Compound & Space group & Case & Theory & Remark & Result \\
\hline
2H-aluminum nitride & - & vanadium on the Al site, charge -1, spin 3/2, about C1 symmetry, nucleus: N with 3 Al at 1.83 to 1.85 Å and 1 V at 2.07 Å, 2.07 Å from the atom with the most spin & PBEsol on HSE06 geometries & - & ¹⁴N isotropic hyperfine coupling constant -2.05 MHz; ¹⁴N anisotropic hyperfine constant b (A∥ = a + 2b) -0.64 MHz; quadrupolar coupling constant C$_Q$ for nitrogen-14 0.23 MHz; Voronoi spin population of the atom 0.070 electrons \\
wurtzite gallium nitride & - & point defect Ir$_{i}$, charge +2, spin 1/2, about Cs symmetry, nucleus: N with 1 Ir at 1.74 Å and 2 Ga at 1.90 to 2.12 Å, 1.74 Å from the atom with the most spin & r2SCAN on HSE06 geometries & this charge is never the stable one; in a test radical the isotropic part was over 25% off the all-electron value & ¹⁴N isotropic hyperfine coupling constant 20.3 MHz; ¹⁴N anisotropic hyperfine constant b (A∥ = a + 2b) 16.6 MHz \\
h-BN & P63/mmc & Be on B's site, at the measured lattice, charge 0, spin 1/2, about C2v symmetry, nucleus: N with 3 B at 1.44 to 1.45 Å, 4.24 Å from the atom with the most spin & PBEsol on HSE06 geometries & - & ¹⁴N isotropic hyperfine coupling constant 1.30 MHz; ¹⁴N anisotropic hyperfine constant b (A∥ = a + 2b) 2.78 MHz; quadrupolar coupling constant C$_Q$ for nitrogen-14 0.59 MHz; Voronoi spin population of the atom 0.054 electrons \\